Calculated properties

r²SCAN gives an O atom (neighbours Ga at 1.98 Å (which has 6 O), Ga at 1.99 Å (4 O), In at 2.26 Å (5 O), In at 2.47 Å (5 O); 2.49 Å from the defect) at an O vacancy holding one H (charge -1; as H on metal; the missing O was bonded to 1 In, 1 Ga and 2 Zn; nearest metals Ga at 1.9 Å, In at 2.2 Å, Zn at 2.2 Å, Zn at 2.7 Å and Zn at 3.6 Å) in a-InGaZnO4 obtained at a quenching rate of 270 K ps⁻¹ (remark: such values missed their lab check; a learned potential made the glass; it may ionize in a larger cell; metals trap two of the electrons, and in HSE06 such forms are almost never as stable as charge +1) a nuclear quadrupole coupling constant C_Q of ¹⁷O of 3.33 MHz and a quadrupolar asymmetry parameter ηQ of 0.68.